Calculated properties

crystal & space group & system & method & result \\
\hline
TiNbMoZn & #99 & - & DFT-PBEsol & stiffness matrix element C13 116.9 GPa; stiffness matrix element C33 227.9 GPa; stiffness matrix element C44 44.60 GPa; isotropically averaged Drude plasma energy 4.355 eV; free-carrier plasma energy in the ab plane 4.430 eV; Drude plasma frequency for light polarized along c 4.202 eV \\
MgAu6In & #187 & - & r2SCAN+rVV10 & atomic volume 17.6 Å³/atom \\
Mo2SeTe3 & Pm & -3% uniaxial strain along [100] & rVV10 & atomic volume 25.7 Å³/atom \\
ordered Mg0.25Hg0.75O & #139 & - & WC & average DOS within approximately ±0.2 eV of the Fermi level 0.100 states/eV per atom \\
CuAl2Se3I & #8 & - & DFT-r2SCAN & a-axis length 13.19 angstrom; b-axis lattice constant 3.898 angstrom; lattice constant c 7.007 angstrom; calculated density 4.496 g/cm^3; average nearest-neighbour interatomic distance 2.420 angstrom; cell angle beta (conventional cell) 99.28 degrees \\
Ir2CdAl & #65 & - & DFT-r2SCAN & average DOS within approximately ±0.4 eV of the Fermi level 0.374 states/eV per atom \\
MoNi2 & #15 & - & SOGGA & atomic volume 11.8 Å³/atom \\
BaFeSO6 & #149 & - & SevenNet-l3i5 (machine-learned potential) & stiffness matrix element C44 31.81 GPa; Poisson's ratio (Hill) 0.342; polycrystalline P-wave velocity 5.684 km s⁻¹; polycrystalline transverse sound velocity 2.785 km s⁻¹; elastic Debye temperature θ_D 389.4 K \\